Calculated properties

Within PET-OMAD-S (machine-learned potential), a neutral Cu-on-Sc antisite in ScCu4Al in F-43m (24-atom cell, from the pure elements) is found to have a formation energy of 1.86 eV.
Within PBEsol0, a neutral iron vacancy (V<sub>Fe</sub>) in Mg<sub>2</sub>FeH<sub>6</sub> in Fm-3m (36-atom cell) (remark: doubtful: the run may have ended in a false, metastable or unconverged electronic or spin state) is found to have a computed maximum gap around the Fermi energy of 1.674 eV and a computed energy gap between occupied and unoccupied states of 0.000 eV.
Within r2SCAN+D3(BJ), a sheet of Hf2TiS2Se4 in C2/m (1 layer) is found to have a computed minimum direct energy gap of 0.470 eV.
FeAuZn in P4/nmm was studied in DFT (r2SCAN), where its cell parameter a equals 3.056 Å, its unit-cell edge length c equals 9.264 Å, its ρ<sub>calc</sub> equals 12.22 g/cm^3, its average distance from each atom to its closest neighbor equals 2.575 Å and its shortest interatomic contact equals 2.443 Å.